DFT results

m-zirconia, defect pair of a germanium-on-zirconium substitution and an yttrium-on-zirconium substitution (Ge_Zr–Y_Zr), charge 0, spin 1/2, about C1 symmetry, nucleus: O with 3 Zr at 2.12 to 2.18 Å and 1 O at 2.20 Å, with the most spin
functional: r2SCAN on HSE06 geometries
remark: a lower, rearranged state exists
¹⁷O quadrupole coupling constant: -7.38 MHz
N↑ − N↓ in the atom's Voronoi cell: 0.503 electrons